| compound | space group | case | method | result |
|---|---|---|---|---|
| Pt$_{4}$S$_{3}$Se$_{4}$Te | Pm | 2D form, number of layers: 1 | PBE+D3(BJ) | ⟨d$_{NN}$⟩ 2.459 Å; thickness d from the bottommost to the topmost atom 7.661 Å; cell parameter a 3.699 Å; lattice constant b 6.406 Å |
| strontium aluminum germanide SrAlGe | P-6m2 | (11-20) facet, 6.5 Å thick | PBE | ⟨d$_{NN}$⟩ 2.761 Å; z$_{max}$ − z$_{min}$ of the slab's atomic positions 4.543 Å; minimum nearest-neighbour distance 2.474 Å |
| Co-Ag-Sn compound CoAgSn$_{2}$ | Pmn2$_{1}$ | (010) facet, 6.9 Å thick | PBE | ⟨d$_{NN}$⟩ 2.656 Å; z$_{max}$ − z$_{min}$ of the slab's atomic positions 6.519 Å; minimum nearest-neighbour distance 2.589 Å |
| (100) mercuric telluride surface | I-4m2 | 11.8 Å thick | PBEsol | ⟨d$_{NN}$⟩ 2.995 Å; z$_{max}$ − z$_{min}$ of the slab's atomic positions 9.212 Å; minimum nearest-neighbour distance 2.946 Å |
| InGaSSe | R3m | 2D form, 3L | PBE+D3(BJ) | ⟨d$_{NN}$⟩ 2.508 Å; thickness d from the bottommost to the topmost atom 21.03 Å; mean interlayer spacing ⟨d⟩ 8.007 Å |
| hafnium titanium nitride HfTiN | Pmn2$_{1}$ | (100) facet, 4.7 Å thick | PBEsol | ⟨d$_{NN}$⟩ 2.011 Å; z$_{max}$ − z$_{min}$ of the slab's atomic positions 3.048 Å; minimum nearest-neighbour distance 1.923 Å |
| SnSiS2Se2 | Pm | sheet, 1 layer | PBE+D3(BJ) | ⟨d$_{NN}$⟩ 2.441 Å; thickness d from the bottommost to the topmost atom 2.970 Å; cell parameter a 3.554 Å; lattice constant b 6.208 Å |
| indium gallium arsenide InGaAs$_{2}$ | P3m1 | (11-20) facet, 6.2 Å thick | r²SCAN | ⟨d$_{NN}$⟩ 2.505 Å; z$_{max}$ − z$_{min}$ of the slab's atomic positions 4.842 Å; minimum nearest-neighbour distance 2.407 Å |